Computed values

Formula	System	Method	Remark	Result
pristine (111) facet of bixbyite-phase Y2O3	etch step CH2F2(g) → CH2F (on 1 O and 1 Y) + F (on 3 Y) (CH2F2 breaking its C-F bond), computational cell spanning 1.94 nm² in the surface plane	r²SCAN+rVV10	-	change in zero-point energy from the adsorbed reactant to the transition state -0.12 eV; ZPE correction to E_TS (referenced to the separated reactants) -0.08 eV; ΔZPE for reactant adsorption 0.04 eV; ΔE_ZPE for forming the product from the separated reactants 0.01 eV
an O vacancy near the interface of amorphous La2O3 on amorphous HfO2	2.3 Å into the amorphous La2O3 from interface 1, at a site bonded to 4 La	HISS	one site in one model; includes a wider rearrangement of the stack; a lower structure may be missing; the same calculation in HSE06 missed its lab check	effective correlation energy U_eff at charge state +1 -0.07 eV